Calculated properties

low-density a-InGaZnO4 (ρ = 4.75 g/cm³), 24 Ga atoms, defect-free, quenched sample 2 by r²SCAN with semicore states (remark: such values missed their lab check; a learned potential made the glass) -> mean absolute C_Q(⁷¹Ga) (all sites) 20.2 MHz
amorphous indium gallium zinc oxide with an atomic ratio of In:Ga:Zn = 1:2:1, 36 Ga atoms, defect-free, quenched sample 3 by r²SCAN with semicore states (remark: such values missed their lab check; a learned potential made the glass) -> mean absolute C_Q(⁷¹Ga) (all sites) 18.8 MHz, mean absolute ⁷¹Ga quadrupolar coupling constant C_Q over the 24 sites coordinated by 4 O atoms 18.7 MHz, mean absolute ⁷¹Ga quadrupolar coupling constant C_Q over the 11 sites coordinated by 5 O atoms 19.1 MHz